With r2SCAN meta-GGA, we obtain for an In atom (bonded to 6 O; 3.38 Å from the defect) at an O vacancy holding two H (charge 0; as two H on metals; the missing O was bonded to 2 In and 2 Zn; nearest metals In at 2.1 Å, Zn at 2.2 Å, Zn at 2.3 Å, In at 2.3 Å and Zn at 3.3 Å) in non-crystalline In-Zn oxide of metal composition In:Zn = 2:1 (remark: such values missed their lab check, which had only other elements; a learned potential made the glass) a ¹¹⁵In NMR quadrupolar coupling parameter C_Q of -279 MHz and an asymmetry parameter of the nuclear quadrupole interaction of 0.76.

Calculations on an In atom (bonded to 5 O at 2.04 to 2.21 Å) in underdense amorphous InGaZnO4 of density 4.75 g/cm³ (defect-free, quenched sample 1) with r2SCAN with semicore states (remark: such values missed their lab check, which had only other elements; a learned potential made the glass) yield a ¹¹⁵In NMR quadrupolar coupling parameter C_Q of 309 MHz.

Calculations on an In atom (bonded to 5 O and 1 H; to 6 O without the defect; 2.00 Å from the defect) at an O vacancy holding one H (charge -1; as H on metal; the missing O was bonded to 3 In; nearest metals In at 1.5 Å, In at 2.2 Å, Ga at 2.5 Å, In at 2.7 Å and In at 3.5 Å) in amorphous In-Ga-Zn oxide (In:Ga:Zn = 3:1:2) with LAK on r2SCAN geometries (remark: such values missed their lab check, which had only other elements; a learned potential made the glass; it may ionize in a larger cell; metals trap two of the electrons, and in HSE06 such forms are almost never as stable as charge +1; includes a lasting rearrangement of the glass) yield a ¹¹⁵In NMR quadrupolar coupling parameter C_Q of 144 MHz.

Calculations on an In atom (bonded to 6 O at 2.10 to 2.33 Å) in amorphous In-Ga-Zn-O (In:Ga:Zn = 4:1:1) (defect-free, quenched sample 1) with HSE06 on r2SCAN geometries (remark: such values missed their lab check, which had only other elements; a learned potential made the glass; the sign means little, as η is near 1) yield a ¹¹⁵In NMR quadrupolar coupling parameter C_Q of 170 MHz.

Calculations on an In atom (bonded to 6 O; 2.82 Å from the defect) at interstitial H (charge +1; as a hydroxyl; nearest metals Zn at 2.5 Å, Ga at 2.5 Å, In at 2.6 Å, Ga at 2.7 Å and In at 2.8 Å) in amorphous In-Ga-Zn-O (In:Ga:Zn = 2:1:1) with HSE06 on r2SCAN geometries (remark: such values missed their lab check, which had only other elements; a learned potential made the glass; the sign means little, as η is near 1) yield a ¹¹⁵In NMR quadrupolar coupling parameter C_Q of -107 MHz.

With r2SCAN meta-GGA, we obtain for an In atom (bonded to 4 O and 1 H; to 5 O without the defect; 1.95 Å from the defect) at an O vacancy holding one H (charge +1; as H on metal; the missing O was bonded to 2 In and 2 Zn; nearest metals Zn at 2.2 Å, In at 2.2 Å, Zn at 2.6 Å, Zn at 2.6 Å and In at 2.7 Å) in amorphous In-Ga-Zn-O (In:Ga:Zn = 5:1:6) (remark: such values missed their lab check, which had only other elements; a learned potential made the glass) a ¹¹⁵In NMR quadrupolar coupling parameter C_Q of 271 MHz and an asymmetry parameter of the nuclear quadrupole interaction of 0.69.

Calculations on an In atom (bonded to 5 O at 2.06 to 2.29 Å) in amorphous In-Ga-Zn-O (In:Ga:Zn = 1:1:2) (defect-free, quenched sample 2) with LAK on r2SCAN geometries (remark: such values missed their lab check, which had only other elements; a learned potential made the glass) yield a ¹¹⁵In NMR quadrupolar coupling parameter C_Q of -187 MHz.

Calculations on an In atom (bonded to 6 O at 2.08 to 2.42 Å) in amorphous In-Ga-Zn-O (In:Ga:Zn = 4:2:3) (defect-free, quenched sample 6) with r2SCAN meta-GGA (remark: such values missed their lab check, which had only other elements; a learned potential made the glass) yield a ¹¹⁵In NMR quadrupolar coupling parameter C_Q of -138 MHz and an asymmetry parameter of the nuclear quadrupole interaction of 0.14.

With LAK on r2SCAN geometries, we obtain for an In atom (bonded to 5 O at 2.09 to 2.24 Å) in amorphous In-Ga-Zn-O (In:Ga:Zn = 2:1:2) (defect-free, quenched sample 3) (remark: such values missed their lab check, which had only other elements; a learned potential made the glass) a ¹¹⁵In NMR quadrupolar coupling parameter C_Q of -164 MHz.

Calculations on an In atom (bonded to 6 O; 3.48 Å from the defect) at interstitial H (charge -1; as a hydroxyl; nearest metals In at 2.5 Å, In at 2.6 Å, In at 2.6 Å, In at 2.7 Å and In at 3.0 Å) in non-crystalline In-Zn oxide of metal composition In:Zn = 5:1 with HSE06 on r2SCAN geometries (remark: such values missed their lab check, which had only other elements; a learned potential made the glass; it may ionize in a larger cell; metals trap two of the electrons, and in HSE06 such forms are almost never as stable as charge +1; includes a lasting rearrangement of the glass) yield a ¹¹⁵In NMR quadrupolar coupling parameter C_Q of 290 MHz.

With LAK on r2SCAN geometries, we obtain for an In atom (bonded to 5 O; to 6 O without the defect; 3.66 Å from the defect) at an O vacancy (charge +2; the missing O was bonded to 1 Ga and 3 Zn; nearest metals Zn at 2.2 Å, Zn at 2.4 Å, Ga at 2.7 Å, Zn at 2.9 Å and In at 3.5 Å) in amorphous In-Ga-Zn-O (In:Ga:Zn = 1:2:1) (remark: such values missed their lab check, which had only other elements; a learned potential made the glass; the sign means little, as η is near 1) a ¹¹⁵In NMR quadrupolar coupling parameter C_Q of -155 MHz.

Calculations on an In atom (bonded to 5 O; 3.35 Å from the defect) at an O vacancy holding one H (charge +1; as H on metal; the missing O was bonded to 3 In; nearest metals In at 1.9 Å, In at 2.3 Å, In at 2.4 Å, In at 3.4 Å and In at 4.0 Å) in amorphous In2O3 with HSE06 on r2SCAN geometries (remark: such values missed their lab check, which had only other elements; a learned potential made the glass; the sign means little, as η is near 1) yield a ¹¹⁵In NMR quadrupolar coupling parameter C_Q of -191 MHz.

Calculations on an In atom (bonded to 5 O; 2.57 Å from the defect) at an O vacancy holding two H (charge 0; as two H on metals; the missing O was bonded to 4 In; nearest metals In at 2.1 Å, In at 2.1 Å, In at 2.3 Å, In at 2.5 Å and In at 3.5 Å) in amorphous In-Zn oxide (In:Zn = 1:1) with r2SCAN meta-GGA (remark: such values missed their lab check, which had only other elements; a learned potential made the glass; includes a lasting rearrangement of the glass) yield a ¹¹⁵In NMR quadrupolar coupling parameter C_Q of 236 MHz and an asymmetry parameter of the nuclear quadrupole interaction of 0.41.

Calculations on an In atom (bonded to 5 O at 2.02 to 2.20 Å) in amorphous In-Ga-Zn-O (In:Ga:Zn = 2:2:1) (defect-free, quenched sample 6) with LAK on r2SCAN geometries (remark: such values missed their lab check, which had only other elements; a learned potential made the glass) yield a ¹¹⁵In NMR quadrupolar coupling parameter C_Q of 126 MHz.

Calculations on an In atom (bonded to 5 O; 3.74 Å from the defect) at an O vacancy (charge +2; the missing O was bonded to 2 In and 1 Ga; nearest metals In at 2.0 Å, In at 2.4 Å, Ga at 2.6 Å, Ga at 3.0 Å and Ga at 3.4 Å) in amorphous In-Ga-Zn-O (In:Ga:Zn = 3:2:1) with LAK on r2SCAN geometries (remark: such values missed their lab check, which had only other elements; a learned potential made the glass; the sign means little, as η is near 1) yield a ¹¹⁵In NMR quadrupolar coupling parameter C_Q of -149 MHz.

With r2SCAN with semicore states, we obtain for an In atom (bonded to 5 O at 2.10 to 2.20 Å) in amorphous In-Ga-Zn-O (In:Ga:Zn = 3:1:1) (defect-free, quenched sample 2) (remark: such values missed their lab check, which had only other elements; a learned potential made the glass) a ¹¹⁵In NMR quadrupolar coupling parameter C_Q of -232 MHz.

With r2SCAN meta-GGA, we obtain for an In atom (bonded to 6 O; 2.45 Å from the defect) at interstitial H (charge -1; as H on metal; nearest metals Ga at 1.5 Å, In at 2.3 Å, In at 2.5 Å, In at 3.3 Å and Ga at 3.4 Å) in non-crystalline In-Ga oxide of metal composition In:Ga = 3:1 (remark: such values missed their lab check, which had only other elements; a learned potential made the glass; usually not the lowest form at this charge; includes a lasting rearrangement of the glass) a ¹¹⁵In NMR quadrupolar coupling parameter C_Q of -263 MHz and an asymmetry parameter of the nuclear quadrupole interaction of 0.12.

With r2SCAN meta-GGA, we obtain for an In atom (bonded to 5 O and 1 H; to 6 O without the defect; 1.93 Å from the defect) at an O vacancy holding one H (charge +1; as H on metal; the missing O was bonded to 2 In and 2 Zn; nearest metals In at 2.1 Å, Zn at 2.2 Å, In at 2.5 Å, Zn at 2.7 Å and Zn at 2.7 Å) in amorphous In-Zn oxide (In:Zn = 1:3) (remark: such values missed their lab check, which had only other elements; a learned potential made the glass) a ¹¹⁵In NMR quadrupolar coupling parameter C_Q of 138 MHz and an asymmetry parameter of the nuclear quadrupole interaction of 0.26.

With HSE06 on r2SCAN geometries, we obtain for an In atom (bonded to 5 O; 3.57 Å from the defect) at interstitial H (charge +1; as a hydroxyl; nearest metals Ga at 2.6 Å, In at 2.6 Å, Ga at 2.7 Å, In at 2.8 Å and In at 3.0 Å) in amorphous In-Ga-Zn oxide (In:Ga:Zn = 2:3:1) (remark: such values missed their lab check, which had only other elements; a learned potential made the glass) a ¹¹⁵In NMR quadrupolar coupling parameter C_Q of -212 MHz.

Calculations on an In atom (bonded to 5 O at 2.08 to 2.21 Å) in non-crystalline In-Ga oxide of metal composition In:Ga = 1:1 (defect-free, quenched sample 3) with r2SCAN meta-GGA (remark: such values missed their lab check, which had only other elements; a learned potential made the glass) yield a ¹¹⁵In NMR quadrupolar coupling parameter C_Q of -148 MHz and an asymmetry parameter of the nuclear quadrupole interaction of 0.58.

Calculations on an In atom (bonded to 5 O and 1 H; to 6 O without the defect; 2.38 Å from the defect) at an O vacancy holding two H (charge 0; as two H on metals; the missing O was bonded to 3 In and 1 Zn; nearest metals In at 2.0 Å, In at 2.5 Å, Zn at 2.5 Å, In at 2.7 Å and In at 2.8 Å) in amorphous In-Ga-Zn oxide (In:Ga:Zn = 5:1:3) with r2SCAN meta-GGA (remark: such values missed their lab check, which had only other elements; a learned potential made the glass; includes a lasting rearrangement of the glass) yield a ¹¹⁵In NMR quadrupolar coupling parameter C_Q of 260 MHz and an asymmetry parameter of the nuclear quadrupole interaction of 0.48.

Calculations on an In atom (bonded to 6 O at 2.11 to 2.41 Å) in amorphous In-Ga-Zn-O (In:Ga:Zn = 10:1:1) (defect-free, quenched sample 4) with LAK on r2SCAN geometries (remark: such values missed their lab check, which had only other elements; a learned potential made the glass) yield a ¹¹⁵In NMR quadrupolar coupling parameter C_Q of 213 MHz.

With HSE06 on r2SCAN geometries, we obtain for an In atom (bonded to 6 O; 3.03 Å from the defect) at interstitial H (charge +1; as a hydroxyl; nearest metals In at 2.4 Å, In at 2.6 Å, In at 2.7 Å, In at 2.7 Å and Ga at 2.9 Å) in non-crystalline In-Ga oxide of metal composition In:Ga = 2:1 (remark: such values missed their lab check, which had only other elements; a learned potential made the glass) a ¹¹⁵In NMR quadrupolar coupling parameter C_Q of -220 MHz.